Crystal & System & Method & Remark & Result \\
\hline
gaseous MoCp(NH2) & name: amido(cyclopentadienyl)molybdenum & G0W0@ωB97X-D3(BJ)//ωB97X-D3(BJ) & not checked against measurements & binding energy of occupied level 13 (counted from the highest, with levels of like energy grouped) 15.7 eV; binding energy of occupied level 14 (counted from the highest, with levels of like energy grouped) 17.5 eV; binding energy of occupied level 15 (counted from the highest, with levels of like energy grouped) 18.0 eV; binding energy of occupied level 16 (counted from the highest, with levels of like energy grouped) 22.5 eV; binding energy of occupied level 17 (counted from the highest, with levels of like energy grouped) 25.2 eV; binding energy of occupied level 18 (counted from the highest, with levels of like energy grouped) 26.8 eV \\
gaseous RuF(OH) & name: fluoro(hydroxo)ruthenium & G0W0@ωB97X-D3(BJ)//ωB97X-D3(BJ) & not checked against measurements & binding energy of occupied level 13 (counted from the highest, with levels of like energy grouped) 15.1 eV; binding energy of occupied level 14 (counted from the highest, with levels of like energy grouped) 16.8 eV; binding energy of occupied level 15 (counted from the highest, with levels of like energy grouped) 17.5 eV; binding energy of occupied level 16 (counted from the highest, with levels of like energy grouped) 30.0 eV; binding energy of occupied level 17 (counted from the highest, with levels of like energy grouped) 30.6 eV; binding energy of occupied level 18 (counted from the highest, with levels of like energy grouped) 34.6 eV \\
gaseous Ir(C5Me5)(C2H4) & name: (ethylene)(pentamethylcyclopentadienyl)iridium & G0W0@ωB97X-D3(BJ)//ωB97X-D3(BJ) & not checked against measurements & binding energy of occupied level 13 (counted from the highest, with levels of like energy grouped) 13.9 eV; binding energy of occupied level 14 (counted from the highest, with levels of like energy grouped) 14.1 eV; binding energy of occupied level 15 (counted from the highest, with levels of like energy grouped) 14.7 eV; binding energy of occupied level 16 (counted from the highest, with levels of like energy grouped) 14.8 eV; binding energy of occupied level 17 (counted from the highest, with levels of like energy grouped) 15.3 eV; binding energy of occupied level 18 (counted from the highest, with levels of like energy grouped) 15.7 eV \\
gaseous ClO3 & name: chlorine trioxide & G0W0@ωB97X-D3(BJ)//ωB97X-D3(BJ) & not checked against measurements & binding energy of occupied level 13 (counted from the highest, with levels of like energy grouped) 34.0 eV; binding energy of occupied level 14 (counted from the highest, with levels of like energy grouped) 39.3 eV \\
gaseous AsCl2(NHtBu) & name: (tert-butylamino)dichloroarsine & G0W0@ωB97X-D3(BJ)//ωB97X-D3(BJ) & - & binding energy of occupied level 13 (counted from the highest, with levels of like energy grouped) 14.9 eV; binding energy of occupied level 14 (counted from the highest, with levels of like energy grouped) 15.8 eV; binding energy of occupied level 15 (counted from the highest, with levels of like energy grouped) 16.7 eV; binding energy of occupied level 16 (counted from the highest, with levels of like energy grouped) 18.7 eV; binding energy of occupied level 17 (counted from the highest, with levels of like energy grouped) 19.8 eV \\
gaseous NFBr & name: bromofluoronitrogen & G0W0@ωB97X-D3(BJ)//ωB97X-D3(BJ) & not checked against measurements & binding energy of occupied level 13 (counted from the highest, with levels of like energy grouped) 23.1 eV; binding energy of occupied level 14 (counted from the highest, with levels of like energy grouped) 23.8 eV; binding energy of occupied level 15 (counted from the highest, with levels of like energy grouped) 27.4 eV; binding energy of occupied level 16 (counted from the highest, with levels of like energy grouped) 28.1 eV; binding energy of occupied level 17 (counted from the highest, with levels of like energy grouped) 39.7 eV \\
gaseous SiPh(OMe) & name: methoxo(phenyl)silicon & G0W0@ωB97X-D3(BJ)//ωB97X-D3(BJ) & - & binding energy of occupied level 13 (counted from the highest, with levels of like energy grouped) 17.6 eV; binding energy of occupied level 14 (counted from the highest, with levels of like energy grouped) 19.5 eV \\
gaseous CHF=CF & name: 1,2-difluorovinyl radical & G0W0@ωB97X-D3(BJ)//ωB97X-D3(BJ) & not checked against measurements & binding energy of occupied level 13 (counted from the highest, with levels of like energy grouped) 25.9 eV; binding energy of occupied level 14 (counted from the highest, with levels of like energy grouped) 38.5 eV; binding energy of occupied level 15 (counted from the highest, with levels of like energy grouped) 39.7 eV \\
gaseous RuCpH(CO)2 & name: dicarbonyl(cyclopentadienyl)hydridoruthenium & G0W0@ωB97X-D3(BJ)//ωB97X-D3(BJ) & not checked against measurements & binding energy of occupied level 13 (counted from the highest, with levels of like energy grouped) 18.2 eV; binding energy of occupied level 14 (counted from the highest, with levels of like energy grouped) 18.4 eV; binding energy of occupied level 15 (counted from the highest, with levels of like energy grouped) 18.5 eV; binding energy of occupied level 16 (counted from the highest, with levels of like energy grouped) 18.6 eV; binding energy of occupied level 17 (counted from the highest, with levels of like energy grouped) 18.6 eV; binding energy of occupied level 18 (counted from the highest, with levels of like energy grouped) 23.2 eV \\
gaseous Cu(hfac) & name: (hexafluoroacetylacetonato)copper & G0W0@ωB97X-D3(BJ)//ωB97X-D3(BJ) & not checked against measurements & binding energy of occupied level 13 (counted from the highest, with levels of like energy grouped) 16.0 eV; binding energy of occupied level 14 (counted from the highest, with levels of like energy grouped) 16.4 eV; binding energy of occupied level 15 (counted from the highest, with levels of like energy grouped) 16.9 eV; binding energy of occupied level 16 (counted from the highest, with levels of like energy grouped) 17.0 eV; binding energy of occupied level 17 (counted from the highest, with levels of like energy grouped) 17.2 eV; binding energy of occupied level 18 (counted from the highest, with levels of like energy grouped) 18.3 eV \\
gaseous ReO3(NH2) & name: amidotrioxorhenium & G0W0@ωB97X-D3(BJ)//ωB97X-D3(BJ) & not checked against measurements & binding energy of occupied level 13 (counted from the highest, with levels of like energy grouped) 29.7 eV \\
gaseous BrO2 & name: bromine dioxide & G0W0@ωB97X-D3(BJ)//ωB97X-D3(BJ) & not checked against measurements & binding energy of occupied level 13 (counted from the highest, with levels of like energy grouped) 30.4 eV; binding energy of occupied level 14 (counted from the highest, with levels of like energy grouped) 31.1 eV; binding energy of occupied level 15 (counted from the highest, with levels of like energy grouped) 34.0 eV \\
gaseous PtF2 & name: platinum difluoride & G0W0@ωB97X-D3(BJ)//ωB97X-D3(BJ) & not checked against measurements & binding energy of occupied level 13 (counted from the highest, with levels of like energy grouped) 37.2 eV \\
gaseous Ta(NtBu)H & name: (tert-butylimido)hydridotantalum & G0W0@ωB97X-D3(BJ)//ωB97X-D3(BJ) & not checked against measurements; a ground state's spin is unsure; spin-contaminated; lacks the spin-orbit correction & binding energy of occupied level 13 (counted from the highest, with levels of like energy grouped) 26.6 eV \\
gaseous NiCl2(py) & name: dichloro(pyridine)nickel & G0W0@ωB97X-D3(BJ)//ωB97X-D3(BJ) & not checked against measurements & binding energy of occupied level 13 (counted from the highest, with levels of like energy grouped) 11.7 eV; binding energy of occupied level 14 (counted from the highest, with levels of like energy grouped) 11.9 eV; binding energy of occupied level 15 (counted from the highest, with levels of like energy grouped) 12.5 eV; binding energy of occupied level 16 (counted from the highest, with levels of like energy grouped) 12.5 eV; binding energy of occupied level 17 (counted from the highest, with levels of like energy grouped) 12.8 eV; binding energy of occupied level 18 (counted from the highest, with levels of like energy grouped) 13.2 eV \\
gaseous Ru(CO)2(N2) & name: dicarbonyl(dinitrogen)ruthenium & G0W0@ωB97X-D3(BJ)//ωB97X-D3(BJ) & not checked against measurements & binding energy of occupied level 13 (counted from the highest, with levels of like energy grouped) 35.5 eV \\